- amorphous In-Ga-Zn oxide (In:Ga:Zn = 1:1:4), hydroxyl's O at interstitial H (charge +1): r2SCAN ΔSCF (remark: a learned potential made the glass; without the cell's charged background, about 0.2 eV higher per unit of positive charge; most sites include a lasting rearrangement of the glass) core-level O 1s binding-energy shift (relative to its element's mean in the defect-free film, mean over 23 sites) 1.42 eV, core-level O 1s binding-energy shift (relative to its element's mean in the defect-free film, lowest of 23 sites) 0.24 eV, core-level O 1s binding-energy shift (relative to its element's mean in the defect-free film, highest of 23 sites) 2.12 eV, core-level O 1s binding-energy shift (relative to its element's mean in the defect-free film, mean over the 4 sites where it's bonded to 1 Ga and 2 Zn) 1.68 eV, core-level O 1s binding-energy shift (relative to its element's mean in the defect-free film, mean over the 6 sites where it's bonded to 1 In and 2 Zn) 1.36 eV, core-level O 1s binding-energy shift (relative to its element's mean in the defect-free film, mean over the 5 sites where it's bonded to 3 Zn) 1.30 eV
- Ni (No. 225), tensile axis ∥ [211], all other σij = 0: DFT-PBEsol (remark: past the first instability in PBEsol) lowest phonon frequency (over a small supercell's wavevectors without the translations, negative if imaginary, at 10% tensile strain) 1.49 THz, lowest phonon frequency (over a small supercell's wavevectors without the translations, negative if imaginary, at 12.5% tensile strain) -1.49 THz, lowest phonon frequency (over a small supercell's wavevectors without the translations, negative if imaginary, at 15% tensile strain) -2.47 THz
- the aqueous cleavage of the Si-H bond of SiH2(CH3)-H (a cluster model of hydrogen-rich SiC or SiCO) by OH⁻, 3 further explicit waters, etchant at 1 mol/L, associative path: ωB97M-V/C-PCM//B3LYP-D4 (remark: this method missed its lab check) Gibbs energy of the product complex relative to the separated reactants (25 °C) -75.3 kJ/mol
- gaseous NbF4(OtBu), name: (tert-butoxo)tetrafluoroniobium: ωB97M-V without VV10//ωB97X-D3(BJ) dipole moment 4.93 D
- gas-phase reaction Rh(Me-amd)(CO)2 + SiH2Cl2 → RhH(Me-amd)(SiHCl2)(CO)2, Me-amd: N,N'-dimethylacetamidinate: transition-state theory with Eckart tunneling on PW6B95-D3(BJ)//ωB97X-D3(BJ) (remark: the same calculation in ωB97M-V missed its lab check on rates; may be far slower at low pressure) log10 of the rate constant in cm³ molecule⁻¹ s⁻¹ (100 °C, high-pressure limit) -20.7, log10 of the rate constant in cm³ molecule⁻¹ s⁻¹ (200 °C, high-pressure limit) -19.6, log10 of the rate constant in cm³ molecule⁻¹ s⁻¹ (300 °C, high-pressure limit) -18.9, log10 of the rate constant in cm³ molecule⁻¹ s⁻¹ (400 °C, high-pressure limit) -18.3
- C on O's site with added H near the interface of amorphous Al2O3 on amorphous InGaZnO4, 0.1 Å into the amorphous InGaZnO4 from interface 2: HISS (remark: one site in one model; a metastable level in HSE06; the defect moves or rebonds away from this site; includes a wider rearrangement of the stack; an unsure charge correction; its depth differs with its charge; the same calculation in HSE06 missed its lab check) transition level above valence band of amorphous InGaZnO4 (+4/+3) 1.80 eV
- aqueous cleavage of the Si-O bond of SiH(SiH3)2-OH (a cluster model of silicon) by OH⁻, associative attack at 1 molar etchant, with 3 more water molecules included explicitly: ωB97M-V/SMD//B3LYP-D4 (remark: this method missed its lab check; the change with temperature is unreliable) Gibbs energy barrier at 80 °C (largest rise from the reactants or any minimum reached first) 50.1 kJ/mol, log10 of the Eyring rate per bond in s⁻¹ (80 °C, 1 mol/L of etchant) 5.5
- the aqueous cleavage of the Si-O bond of Si(OSiH3)F2-OSiH3 (a cluster model of SiO2) by HF2⁻, 6 further explicit waters, etchant at 1 mol/L, an alternative to the lowest path found, associative path: ωB97M-V/SMD//B3LYP-D4 (remark: this method missed its lab check) Gibbs energy barrier at 25 °C (largest rise from the reactants or any minimum reached first) 35.4 kJ/mol
- a-InGaZnO (In:Ga:Zn = 1:4:1), Ga atom (bonded to 5 O; to 6 O without the defect; 2.43 Å from the defect) at an O vacancy (charge +2; the missing O was bonded to 3 Ga; nearest metals Ga at 2.4 Å, Ga at 2.7 Å, Ga at 2.9 Å, Ga at 3.3 Å and Ga at 3.5 Å): DFT (r2SCAN) (remark: not checked against measurements; a learned potential made the glass; without the cell's charged background, about 0.2 eV higher per unit of positive charge; with the core hole its sign may differ) initial-state Ga 1s binding-energy shift (relative to its element's mean in the defect-free film) 0.09 eV, initial-state Ga 1s binding-energy shift (relative to the same atom without the defect) 0.10 eV
- OH-covered amorphous SiO2 (4.1 nm⁻²), etch step (*O)3Si(OH) + HF(g) + H2O(g) → (*O)2SiF(OH) + *OH + H2O(g) (HF breaking the Si-O back bond, with H2O as the proton's relay), initial d(Si–O) = 1.60, 1.63, 1.64, 1.64 Å at one Si site, 1.45 nm² supercell: RPBE//r2SCAN+rVV10 (remark: r2SCAN+rVV10 missed its lab check on barriers; a higher saddle may lie on the way; one patch of a glass that a learned potential made; one site of one small amorphous model; the surface is metastable, as it has a lower form) activation barrier (from the adsorbed state) 1.45 eV, transition-state energy (relative to the separated reactants) 0.67 eV, reverse barrier (from the adsorbed products) 0.70 eV
- monoclinic HfO2 (No. 14), (Ta_Hf + Mg_Hf) complex, charge -2, spin 1/2, about C1 symmetry, nucleus: Mg with 6 O at 2.04 to 2.26 Å, part of the defect, 3.15 Å from the atom with the most spin: DD-PBE0 on HSE06 geometries (remark: the isotropic part lacks core polarization) isotropic ²⁵Mg hyperfine coupling a -1.22 MHz, axial ²⁵Mg hyperfine coupling b (A∥ = a + 2b) -0.14 MHz
- reaction Ru(EtCp)(dmpd)(g) + 10 O3(g) → Ru(s) + 14 CO2(g) + 8 H2(g) + 2 H2O(g), dmpd: 2,4-dimethylpentadienyl: rev-vdW-DF2 (remark: this method missed its lab check, putting depositions too far uphill) electronic reaction energy -72.25 eV, reaction free energy with each gas at 1 bar (200 °C) -81.23 eV, reaction free energy with each gas at 1 bar (300 °C) -82.89 eV, reaction free energy with each gas at 1 bar (400 °C) -84.55 eV
- amorphous gallium zinc oxide (1:2 Ga:Zn) with one O replaced by N, 3-fold O site, pre-defect distances 1.86/1.88 Å to Ga and 1.96 Å to Zn: hybrid DFT (HSE06) (remark: a learned potential made the glass; not checked against measurements, and a related check on crystals missed; a single hole may be bound too weakly; one site in one model) transition level below conduction band (+1/0) 1.59 eV, transition level below conduction band (0/-1) 1.22 eV, transition level above valence band (+1/0) 1.17 eV, transition level above valence band (0/-1) 1.55 eV
- InP, point defect Ni_In, defect charge -1, spin moment 2 μB, concentration 1·10²⁰ cm⁻³, neglecting scattering by free electrons and holes: r2SCAN + T-matrix and Boltzmann transport (remark: this method missed its lab check on dopants that give free carriers; the defect's scattering is probably a little low; leaves out scattering by the defect's spin or reorientation) lattice thermal conductivity at 300 K (with only the defect's force-constant change) 19.5 W/(m K)
- ordered Hf0.5Zr0.5O2 (No. 7), point defect C_O, O site, 2 Hf + 2 Zr neighbours at a mean 2.19 Å, net moment 0 μB at charge +2 and 1 μB at charge +1, metastable form at charge +2: DFT (r2SCAN) (remark: one charge is never the lowest (negative U)) mass-weighted displacement ΔQ between the charge states (+2/+1) 3.03 amu^½ Å, largest displacement of an atom between the charge states (+2/+1) 0.26 Å
- amorphous Ga-Zn oxide (Ga:Zn = 5:1), Ga atom (bonded to 5 O; to 6 O without the defect; 3.93 Å from the defect) at an O vacancy (charge 0; the missing O was bonded to 1 Ga and 2 Zn; nearest metals Ga at 1.5 Å, Zn at 1.6 Å, Zn at 2.5 Å, Ga at 3.2 Å and Ga at 3.5 Å): DFT (r2SCAN) (remark: not checked against measurements; a learned potential made the glass; with the core hole its sign may differ) initial-state Ga 1s binding-energy shift (relative to its element's mean in the defect-free film) 0.19 eV, initial-state Ga 1s binding-energy shift (relative to the same atom without the defect) -0.07 eV
- Re adatom on a free-standing 1T-HfSe2 monolayer containing a single top-layer Se vacancy, at the top of the penetration barrier: r2SCAN+rVV10 deformation energy of the sheet 3.99 eV
- amorphous ternary oxide containing indium and zinc in a mole ratio of 1 to 2, Zn atom (neighbours O at 1.92, 1.94, 1.98 and 2.00 Å; nearest metal Zn at 2.88 Å; 2.71 Å from the defect) at interstitial H (charge +1; as a hydroxyl; nearest metals Zn at 2.3 Å, Zn at 2.5 Å, Zn at 2.5 Å, In at 2.6 Å and Zn at 2.7 Å): DFT (r2SCAN) (remark: not checked against measurements; a learned potential made the glass; without the cell's charged background, about 0.2 eV higher per unit of positive charge; with the core hole its sign may differ) initial-state Zn 1s binding-energy shift (relative to its element's mean in the defect-free film) -0.02 eV, initial-state Zn 1s binding-energy shift (relative to the same atom without the defect) 0.27 eV
- 3C-SiC (F-43m), C on Si's site next to P on Si's site, 3C polytype, charge +1, Cs symmetry, local vibrational mode: the 2nd highest of 6, mostly of atoms other than the defect's C and P, in a phonon gap: PBEsol at r2SCAN's lattice (remark: its lab check passed, but had no case like this) harmonic wavenumber 715 cm-1
- pristine (111) facet of Au, ordered monolayer of the phosphonic acid C2H7O3P (R-PO(OH)2 → RPO3H* + ½ H2, R = ethyl), Γ = 3.43 molecules nm⁻², 1/cell: BEEF-vdW on rev-vdW-DF2 geometries (remark: this kind of calculation missed its lab check; such changes were mostly too negative; without the herringbone reconstruction) change in work function on coating -0.62 eV
- Ga on In's site beside a vacancy of Se in free-standing monolayer InSe: rev-vdW-DF2 (remark: not checked against measurements) formation energy when neutral (from solid Ga, solid In and solid Se) 2.12 eV
- atomic B on the Al/Co-terminated CoAl(110) surface, 1.5 B atoms/nm², most stable site: RPBE on rescaled rev-vdW-DF2 geometries (remark: the same calculation in rev-vdW-DF2 missed its lab check on pure metals) adsorption energy (B taken from gaseous BH3 minus 3/2 H2, negative if exothermic) -0.68 eV
- Ga dangling bond (backed by three N) after S addition, near the interface of Si3N4 on the polar faces of GaN, 0.6 Å deep in GaN, interface 1, Ga-face (0001) GaN/Si3N4: hybrid DFT (HSE06) (remark: one site in one model; the passivant also bonds to other atoms) net spin moment (charge state 0) 1 μB, length of the S atom's shortest bond, to Ga (charge state 0) 2.197 Å, intrinsic atomic orbital (IAO) charge of the S atom (charge state 0) -0.08 e, largest Hirshfeld spin of one atom, on S (charge state 0) 0.57 μB
- C dangling bond (backed by three C) with added H near the interface of SiO2 on diamond(111), 0.9 Å into the diamond from interface 1: DFT (r2SCAN) (remark: one site in one model; shallow levels aren't counted; a lower structure may be missing) stable charge across the gap of diamond 0.00 e